First-principles data

Calculations on Mg2BC2 (I4/mmm) with r2SCAN meta-GGA yield a formation energy of 0.03 eV per atom.